Simulation summary

optB88-vdW//rev-vdW-DF2 run on the reaction CH3OH* → CH3* + OH* on Ir(111) precovered with 9.7 O per nm², 1.03 nm² cell (remark: not checked against measurements; the layer rearranges into a higher form than its reference, and a lower one may exist; the search may have missed a lower arrangement of the layer) finished: ΔEr (each adsorbed species calculated separately) = 0.74 eV
optB88-vdW//rev-vdW-DF2 run on reaction of adsorbed Rh(hfac) with adsorbed H giving adsorbed Rh and adsorbed Hhfac on Rh(100), Hhfac: hexafluoroacetylacetone (enol), hfac: hexafluoroacetylacetonate (remark: this method puts whole depositions too far uphill; a bond is so stretched that an adsorbate may be little more than its pieces) finished: ΔEr (each adsorbed species calculated separately) = -0.07 eV